Calculated properties

When MgCu<sub>2</sub>S<sub>2</sub>Se (I-4m2) is calculated with PET-MAD-S 1.6 (machine-learned potential), the lowest zone-center optical phonon frequency (negative if imaginary) is 84.34 1/cm.
We ran MS0 on SrHfO<sub>3</sub> (R-3) and found that its cell volume per atom is 14.8 A^3/atom.
When LaYAgMg (P4mm) is calculated with HSE06 hybrid DFT (remark: doubtful: it includes the strain energy of another functional's geometry), the E<sub>f</sub> is -0.21 eV per atom.
We ran r2SCAN meta-GGA on MgZn3Te4 (Amm2) and found that its average ε<sub>∞</sub> is 7.068 and its directionally averaged long-wavelength refractive index is 2.659.
When LaTa<sub>2</sub>Ge<sub>2</sub> (I4/mmm) is calculated with GGA-PBEsol (remark: without LO-TO splitting), the highest-frequency Γ mode without LO–TO splitting is 238 1/cm.
When KNaTa<sub>2</sub>O<sub>6</sub> (Fm-3m) is calculated with MACE-MPA-0+D3(BJ) (machine-learned potential) (remark: without LO-TO splitting), the highest-frequency Γ mode without LO–TO splitting is 938 1/cm.
When Sc<sub>3</sub>CoAl<sub>3</sub>Ga<sub>2</sub> (P-62m) is calculated with MACE-MPA-0 (machine-learned potential), the second-order elastic constant C<sub>44</sub> is 83.29 GPa, the ν<sub>VRH</sub> is 0.231, the isotropic aggregate V<sub>P</sub> is 6.328 km/s, the transverse acoustic velocity v<sub>T</sub> in polycrystalline form is 3.742 km/s and the Debye characteristic temperature from elastic data is 478.9 K.
We ran r2SCAN meta-GGA on SrCu<sub>2</sub>O<sub>2</sub> (I4<sub>1</sub>/amd) (uniaxial strain ε = -2% along [001]) and found that its cell volume per atom is 14.6 A^3/atom.
We ran HSE06 hybrid DFT on MgHg2ZnSe4 (R3m) and found that its calculated VBM–CBM gap is 0.94 eV.
We ran r2SCAN meta-GGA on Pd<sub>3</sub>Au (I4/mmm) (at 2 GPa) and found that its lowest zone-center optical phonon frequency (negative if imaginary) is 123.6 1/cm.
When RbAg<sub>2</sub>CuS<sub>2</sub> (I4/mmm) is calculated with r2SCAN meta-GGA, the directionally averaged hole effective mass (harmonic mean) is 0.791 m₀.
When Cs<sub>2</sub>GeCl<sub>2</sub>Br<sub>2</sub> (I4/mmm) is calculated with GGA-PBEsol, the directionally averaged hole effective mass (harmonic mean) is 0.227 m₀, the Hill shear modulus is 8.21 GPa, the isotropic Young's modulus in the Voigt–Reuss–Hill (VRH) scheme is 21.54 GPa, the second-order elastic constant C<sub>11</sub> is 44.13 GPa and the second-order elastic constant C<sub>12</sub> is 10.43 GPa.